[r2SCAN ΔSCF] α-aluminum oxide, Ca–Ge complex (CaAl–GeAl), charge 0, atom: Ca with 6 O at 2.07 to 2.33 Å, part of the defect (remark: such values missed their lab check, which had only other elements): ΔE_B(Ca 2p) relative to Ca_Al (q = -1) = 0.58 eV, initial-state contribution to the Ca 2p core-level shift relative to substitutional Ca on the Al site in charge state -1 = 0.60 eV, core-hole screening contribution to the Ca 2p binding-energy shift with respect to substitutional Ca_Al with charge -1 = -0.02 eV